Simulation summary

Compound & Symmetry & System & Theory & Remark & Distance from Y to As (the 2 nearest As among the neighbors of Y and of its starting site) [Å] & Distance from Y to As (the 3rd nearest As among the neighbors of Y and of its starting site) [Å] & Distance from Y to B (the 2 nearest B among the neighbors of Y and of its starting site) [Å] & Distance from Y to B (the 3rd nearest B among the neighbors of Y and of its starting site) [Å] & Distance from Y to As (the 4th nearest As among the neighbors of Y and of its starting site) [Å] \\
\hline
cubic BAs & F-43m & Y on B's site, charge +2, Y relaxed off the site & HSE06 & rough, as its electronic state depends on the k-points & 2.53 & 2.54 & 2.71 & 2.75 & 2.87 \\